LaAg2Ga2 (I4/mmm) | SOGGA | min. optical phonon freq. at Γ (imag. as negative): 54.29 1/cm
chalcopyrite LiInTe2 | r2SCAN+D3(BJ) | volume per atom: 32.6 Å^3/atom
rhombohedral CdZnAlIn3O8 (R3m) | DFT (PBEsol) | maximum phonon frequency at Γ (simulation cell): 658.3 1/cm
orthorhombic Ba3SnS4 (Pmm2) | AM05 | min. optical phonon freq. at Γ (imag. as negative): 41.88 1/cm
CsCl-type InLa (Pm-3m) | r2SCAN+D3(BJ) | DOS within ~0.2 eV of EF: 0.459 states/eV per atom | Fermi velocity averaged over the Fermi surface: 4.116 10⁵ m/s | direction-averaged ωp: 3.195 eV | ρ0λ averaged over transport directions: 32.57 10⁻¹⁶ Ω m²
rhombohedral Mn2Pb3Se2Te3 (R3m) | DFT (r2SCAN) (remark: not the ground state) | ΔEf: -0.57 eV/atom
rhombohedral BaMg2As2O8 (R-3), P = 4.5 GPa | hybrid DFT (HSE06) | calculated energy gap: 5.75 eV
tetragonal Cu2CdI4 (P-42m) | hybrid DFT (HSE06) | calculated energy gap: 2.44 eV
cubic Be4Se3O (P-43m) | DFT (r2SCAN) | static dielectric constant ε0: 9.9
NiAs-type MgSe, +0.75% (0001) biaxial strain | hybrid DFT (HSE06) | calculated smallest valence-to-conduction band gap at the same k-point: 3.369 eV | E_strain: 1.135 meV atom⁻¹ | mean biaxial stress (tension positive): 1.137 GPa [measured: unstrained MgSe (zincblende, F-43m): band gap = 4.0 eV]
HfCo2Cu (P4/mmm) | BLYP | ΔEf: -0.21 eV/atom
Cd3ZnSe3Te (Cm) | Stillinger-Weber (force field) | volume per atom: 27.8 Å^3/atom